Computed values

compound; system; theory; remark; transition level above valence band of amorphous HfO2 (+3/+2) [eV]
missing O atom with H added, near the boundary of amorphous HfO₂ on amorphous SiO₂; distance from interface 1 into the amorphous HfO₂: 1.2 Å; r²SCAN; "one site in one model; a metastable level in HSE06; the glass itself may hold the carrier; the passivant doesn't stay bonded at the defect; includes a wider rearrangement of the stack; the same calculation in HSE06 missed its lab check"; 3.80